Simulation summary

According to HSE06 hybrid DFT, substitutional Sc on the Hf site in freestanding 1T-HfS2 monolayer (remark: depends on the cell's size; a lower bound, as the guest's own compounds aren't counted; not checked against measurements) has a defect formation energy in the neutral charge state, Hf-rich limit, hcp Sc reference of 1.04 eV and a defect formation energy in the neutral charge state, S-rich limit, hcp Sc reference of -4.27 eV.